Sc3RhGa3Si2 (P-62m), (10-10) surface, 17.0 Å film by HSE12 (remark: doubtful: it includes the strain energy of another functional's geometry) -> γ_surf 1.42 J/m²